r2SCAN+rVV10 run on a shorted capacitor of wurtzite AlN (0001) between Ru(0001) electrodes, 8 cation planes thick, hcp Ru strained to fit the film, abrupt single-domain model, with 1/3 N added for each outermost cation at its top interface, polarized away from the top interface, planes counted from the interface that the polarization points away from (remark: not checked against measurements) finished: mean cation Bader charge q_Bader in cation plane 1 = 2.39 e, mean cation Bader charge q_Bader in cation plane 2 = 2.40 e, mean cation Bader charge q_Bader in cation plane 3 = 2.40 e, mean cation Bader charge q_Bader in cation plane 4 = 2.40 e, mean cation Bader charge q_Bader in cation plane 5 = 2.40 e, mean cation Bader charge q_Bader in cation plane 6 = 2.40 e
PBEsol with a finer k-mesh on r2SCAN+rVV10 geometries run on MFM capacitor at 0 V (ferroelectric: Pca21 Hf₀.₅Zr₀.₅O₂ (111), both electrodes: Pt (111)), 6 cation planes thick, ordered alloy, fcc Pt strained to fit the film, abrupt single-domain model, polarization counted from cubic fluorite, with Y in place of all the outermost cations and 1/2 O removed for each outermost cation at its top interface, polarized toward the top interface (remark: the same calculation in HSE06 missed its lab check; an electrode reconstructed) finished: n-type Schottky barrier with polarisation pointing away from the interface = 2.09 eV, φBn at the interface where P points from the film into the electrode = 2.41 eV, EF − EV at the interface that the polarisation points away from = 1.87 eV, hole barrier height for polarization directed toward the interface = 1.55 eV